Calculated properties

Within LDA on r2SCAN+rVV10 geometries, an isolated slab of 10 cation layers cleaved from bulk rutile TiO2 (P42/mnm) along the (001) plane ((2×2) surface cell of 84 Å², 4 H2O adsorbed per side) (remark: not checked against measurements; sensitive to the arrangement of H) is found to have an absolute value of the vacuum-level discontinuity across the film of 0.01 eV.

Within r2SCAN on r2SCAN+rVV10 geometries, a substrate-free HfO2 film 6 cation layers thick, cut parallel to the (100) plane of the antipolar Pbca crystal (indexed with a = 10.0 Å, b = 5.2 Å, c = 5.0 Å, coverage of 4 H2O per 26 Å² on each surface) (remark: not checked against measurements; some molecules are loosely bound and turn easily; sensitive to the arrangement of H) is found to have an absolute value of the vacuum-level discontinuity across the film of 0.01 eV.

Within r2SCAN+rVV10, a free-standing (001) slab of monoclinic (P21/c) Hf0.5Zr0.5O2 with 6 cation layers (Hf and Zr on alternating planes, each surface covered with 2 HCl per 27 Å² cell) (remark: not checked against measurements; sensitive to the arrangement of H) is found to have an absolute value of the vacuum-level discontinuity across the film of 0.16 eV and an ionisation energy minus that of the adsorbate-free film (taken from the bulk valence band edge, mean of both sides) of 1.29 eV.

a free-standing (111) slab of monoclinic (P21/c) ZrO2 with 5 cation layers (HCl adsorbed on both faces, 3 per 49 Å² on each) was studied in PBEsol on r2SCAN+rVV10 geometries (remark: not checked against measurements; sensitive to the arrangement of H), where its absolute value of the vacuum-level discontinuity across the film equals 0.00 eV.